At the r²SCAN level, Pb4Zr2Sb2O13 [Imm2] (uniaxial strain ε = -3.6% along [100]) shows an average electron effective mass of 0.36 mₑ.